DFT results

Calculations on Zr₃TaC₄ (Pm3̄m, no. 221) with r²SCAN yield a net magnetic moment μ of 0.00 μB per atom.

Calculations on GaCrS₃ (P31c, no. 159) with r2SCAN+rVV10 (remark: the magnetic order is undecided) yield a net magnetic moment μ of 0.60 μB per atom.